Calculated properties

tetragonal Zr2TiO6 (zirconium titanium oxide) (P4_2/mnm), (100) slab, 9.5 Å thick film by r²SCAN+D3(BJ)-ATM => electron affinity 4.45 eV
triclinic ordered Ge2.5Si2.5C (P1), neutral Li interstitial, 48-atom cell, μi = μi(pure element) by r²SCAN+SOC (remark: doubtful: it includes the strain energy of another functional's geometry) => ΔEf -0.74 eV